Simulation summary

Task: estimate the binary-encounter-Bethe (BEB) theory on G0W0 levels//ωB97X-D3(BJ) result for gaseous Mg(NH2)(OiPr) (name: amido(isopropoxo)magnesium) (remark: not checked against measurements).
Answer: electron energy at the peak of the ionization cross section 72 eV

Q: What does binary-encounter-Bethe (BEB) theory on G0W0 levels//ωB97X-D3(BJ) give for gaseous Zn(SMe)2 (name: bis(methanethiolato)zinc) (remark: not checked against measurements)?
A: The electron energy at the peak of the ionization cross section is 68 eV.

Q: What does binary-encounter-Bethe (BEB) theory on G0W0 levels//ωB97X-D3(BJ) give for gaseous GaF2I (name: difluoroiodogallium) (remark: not checked against measurements)?
A: The electron energy at the peak of the ionization cross section is 82 eV.

Task: estimate the binary-encounter-Bethe (BEB) theory on G0W0 levels//ωB97X-D3(BJ) result for gaseous SnH2(AsH3) (name: (arsine)dihydridotin) (remark: not checked against measurements).
Answer: electron energy at the peak of the ionization cross section 51 eV

Task: estimate the binary-encounter-Bethe (BEB) theory on G0W0 levels//ωB97X-D3(BJ) result for gaseous AlH2Me (name: dihydrido(methyl)aluminium) (remark: not checked against measurements).
Answer: electron energy at the peak of the ionization cross section 61 eV

Task: estimate the binary-encounter-Bethe (BEB) theory on G0W0 levels//ωB97X-D3(BJ) result for gaseous GeCl2(NMe2)2 (name: dichlorobis(dimethylamino)germane) (remark: not checked against measurements).
Answer: electron energy at the peak of the ionization cross section 72 eV

Q: What does binary-encounter-Bethe (BEB) theory on G0W0 levels//ωB97X-D3(BJ) give for gaseous BrCN (name: cyanogen bromide) (remark: not checked against measurements)?
A: The electron energy at the peak of the ionization cross section is 76 eV.

Q: What does binary-encounter-Bethe (BEB) theory on G0W0 levels//ωB97X-D3(BJ) give for gaseous ZnCl2(CO) (name: carbonyldichlorozinc) (remark: not checked against measurements)?
A: The electron energy at the peak of the ionization cross section is 80 eV.